compound	symmetry	functional	calculated density [g cm⁻³]	energy relative to the most stable decomposition products [meV per atom]	cohesive energy Ec [eV/atom]
Y3GaO6	Cmc21	r2SCAN	5.42	1	6.67
EuTiO₃Br	C2/m, no. 12	r2SCAN	5.57	1	5.80